Calculated properties

r²SCAN predicts that Bi3GeVMoO12 in Fdd2 has a formation enthalpy of -1.84 eV per atom.
r²SCAN+U predicts that Ni2NbBO6 in Pnma has a formation enthalpy of -2.25 eV per atom.
r²SCAN gives HgAg3Pd4 in Cmcm a formation enthalpy of -0.11 eV per atom.
r²SCAN gives CoIrSi in Pnma a formation enthalpy of -0.46 eV per atom.
r²SCAN predicts that Ga7ZnAg8O16 in R-3m has a formation enthalpy of -1.34 eV per atom.
r²SCAN gives RuAcGe in P4/nmm a formation enthalpy of -0.66 eV per atom.
r²SCAN predicts that Na3V5O14 in P31m has a formation enthalpy of -2.45 eV per atom.
optB86b-vdW gives Hg2Ag5 in R-3m a formation enthalpy of 0.06 eV per atom.